Simulation summary

CaB₁₂Sn (Fm-3m, no. 225), neutral Ca-site vacancy (V_{Ca}), calculated in a cell of 56 atoms; DFT-r2SCAN; mean outward shift of the defect site's first shell of neighbours -0.004 Å; largest shift of a host atom 0.009 Å
Zr₃FeN (Cmcm, no. 63), (110) facet, 9.3 Å thick film; DFT-r2SCAN; surface energy 2.07 J/m²